[GGA-PBEsol] individual palladium atom on otherwise adsorbate-free silicon (100) with rows of buckled dimers forming a p(2×2) structure, unreacted with the surface (remark: the same calculation in r2SCAN+rVV10 missed its lab check; an atom lies within the surface; the intact adatom is only metastable): Eb = E_slab + E_atom − E_slab+atom = 4.61 eV
[GGA-PBEsol] a single Zn adatom on monolayer MoTe2, unreacted with the surface (remark: the same calculation in r2SCAN+rVV10 missed its lab check): Eb = E_slab + E_atom − E_slab+atom = 0.20 eV
[GGA-PBEsol] a single Mn adatom on Ag(111), unreacted with the surface (remark: the same calculation in r2SCAN+rVV10 missed its lab check): Eb = E_slab + E_atom − E_slab+atom = 2.30 eV
[RPBE] Fe adatom on Cu(111), unreacted with the surface (remark: the same calculation in r2SCAN+rVV10 missed its lab check): Eb = E_slab + E_atom − E_slab+atom = 2.36 eV